## I adsorbed on clean TiN(100), coverage 5.6 nm⁻², surface unit cell of 0.71 nm²
r²SCAN+rVV10 results
remark: from a provisional projection
average ICOHP of the I-Ti bonds for added I coordinated to 1 Ti: -3.64 eV
mean ICOBI per I–Ti bond, added I with 1 Ti neighbours: 0.93